Q: What does RPBE give for a substitutional La impurity at the Sr site in tausonite (O3SrTi) (1 in every 8 substituted) (remark: doubtful)?
A: The net spin moment of the cell is 0.148 μB and the largest spin moment on one atom is 0.019 μB.

Task: estimate the DFT (PBE) result for a neutral Se antisite on the S site (site 2 of 2) in S2Se3TeZn6 (P3m1) (36-site supercell, all Δμ = 0 relative to the elemental phases) (remark: doubtful: it includes the strain energy of another functional's geometry).
Answer: formation energy 0.30 eV

Q: What does revPBE+D3 give for BrCl2ISr2 (R3m)?
A: The calculated band gap is 4.89 eV.

Q: What does DFT (PBE) give for a substitutional N impurity at the O site (site 1 of 5) in GeO7SiY2 (Cm) (1 in every 21 substituted)?
A: The net spin moment of the cell is 1 μB and the largest spin moment on one atom is 0.565 μB.

Q: What does DFT (PBEsol) give for the CrMo3N4 (11-20) surface (P-6m2) (thickness t = 5.6 Å) (remark: doubtful)?
A: The work function is 4.30 eV.

Task: estimate the rSCAN result for a sheet of Cr2Si2Te5S (remark: doubtful).
Answer: ionization energy 5.46 eV

Q: What does DFT (PBE) give for GeSiSn2 (P3m1)?
A: The bulk modulus is 47 GPa.

Q: What does r2SCAN meta-GGA give for Sn substituting for Sb (site 2 of 3) in a sheet of BiSb3S3Te3 (1 in 6) (remark: doubtful)?
A: The work function is 5.04 eV.